Simulation summary

- RbY(SeO3)2 (space group Pnma, no. 62), (101) face: r2SCAN valence band maximum below the vacuum level 5.15 eV